formula; space group; method; remark; conduction-band effective mass [m_e]
K2NaLuF6; I4/m; DFT (PBEsol); -; 0.54
tetragonal MgIn2GeN4; I-42m; HISS; -; 0.21
rhombohedral Sr3TaVO8; R3m; DFT (PBEsol); doubtful; 4.87
rhombohedral K3RbSeTe; R3m; mBEEF; -; 0.36
trigonal CsRbLiRhBr6; P3m1; WC; -; 1.13
trigonal Pb5ZnSe2Te4; P3m1; vdW-DF-C09; -; 0.41
rhombohedral InAl4P3As2; R3m; r2SCAN+D3(BJ); -; 0.34
AlGeTe3; P-31m; rev-vdW-DF2; -; 0.09
monoclinic AgCu3O2; P2; MGGAC; -; 1.71
orthorhombic CsZn2GaSe4; I222; HSE06 hybrid DFT; -; 0.27
tetragonal ZrSi3C4; P-4m2; r2SCAN meta-GGA; doubtful; 0.50
Cs3RbCu2P2; Pm; r2SCAN meta-GGA; -; 0.41
Ag2Pb2S3; C2/m; rVV10; -; 0.30
ScIn4N5; I-4m2; MS0; -; 0.09
hexagonal Rb2CdZnP2; P-6m2; r2SCAN meta-GGA; -; 0.10
tetragonal ordered Mg0.6Zn0.4Se; I-4m2; HLE17; -; 0.23
MgZnSi2As4; I-4; GLLB-SC; doubtful; 0.18
SrIn2PbCl6; R3; DFT (PBEsol); -; 1.30
cubic NaSrP; F-43m; DFT (PBEsol); -; 0.21
tetragonal Pb7SnTe8; P4/mmm; v2-sregTM; -; 0.15
tetragonal SrZnSi2N4; I-4; GLLB-SC; -; 0.34
triclinic Tl2In2BrCl5; P1; DFT (PBEsol); doubtful; 0.44
tetragonal BeInAlSe4; I-4; mTASK; -; 0.27
monoclinic KRbMgZn2Se4; Cm; r2SCAN-L; -; 0.24